We ran r2SCAN on bulk diffusion of F in Ir (remark: this method missed its lab check) and found that its migration barrier of the pair of substitutional F and a vacancy on Ir sites is 2.64 eV and its migration barrier of the interstitial F is 1.59 eV.